Simulation summary

With a mean-field microkinetic model on rev-vdW-DF2 (worse than guessing on published processes), we obtain for an AB-type thermal ALD process (A = Ti(N(CH3)2)4, B = Si2H6) for TiSi2 on Si-terminated TiSi2(111) in the C54 structure (doses: 10 Pa for 2 s then 100 Pa for 10 s, with 5 s purges) (remark: this model missed its lab check; growth from the precursor alone may be false; the model has no sink for the precursor's carbon, so any that stays limits growth; saturation is unsure, as dense layers rebuild the surface; no growth of TiSi2, with solid SiC favoured; that may be false, as this functional puts deposition too far uphill; not yet steady) a net Si growth per cycle at 100 °C of 0.00 atoms/nm² and a net Ti growth per cycle at 100 °C of 0.00 atoms/nm².
With a mean-field microkinetic model on RPBE//rev-vdW-DF2 (worse than guessing on published processes), we obtain for thermal TaSi2 ALD with the tantalum precursor Ta((CH3)3CN)(N(CH3)2)3 pulsed before the co-reactant SiH2Cl2 on silicon-terminated TaSi2(10-12) (doses: 10 Pa for 2 s then 100 Pa for 10 s, with 5 s purges) (remark: this model missed its lab check; growth from the precursor alone may be false; the model has no sink for the precursor's carbon, so any that stays limits growth; some by-products' volatility is assumed; saturation is unsure, as dense layers rebuild the surface; no growth of TaSi2; that may be false, as this functional puts deposition too far uphill) a net Si growth per cycle at 400 °C of 0.00 atoms/nm² and a net Ta growth per cycle at 400 °C of 0.00 atoms/nm².